[HSE06 hybrid DFT] W3MoSe2Te6 in P3m1, +2.4% uniaxial strain along [1-100], other dimensions held: calculated smallest direct gap = 0.456 eV
[HSE06 hybrid DFT] NaK₃Cs₂H₄F₂ in C2, (001) in-plane biaxial strain of +1%: calculated smallest direct gap = 4.293 eV
[HSE12] PbSrF₄ in R3̄m: calculated smallest direct gap = 6.755 eV
[DFT (PBEsol)] Rb₂CsAs in Fm3̄m: calculated smallest direct gap = 0.894 eV
[DFT-LDA] KCsS in P4₂/mmc: calculated smallest direct gap = 1.676 eV
[HISS+SOC] Pb₄SSe₂Te in R3m: calculated smallest direct gap = 0.346 eV
[HISS] In3BN3P in P3m1, +2% biaxial strain in the (11-20) plane, other dimensions held: calculated smallest direct gap = 0.385 eV, energy relative to the unstrained cell = 13.52 meV/atom, mean in-plane stress, positive in tension = 7.200 GPa
[DFT-LDA] Ca₃N₂ in P6₃/mmc: calculated smallest direct gap = 1.364 eV; vs expt.: Ca3N2 (α, anti-bixbyite, Ia-3): band gap 1.55 eV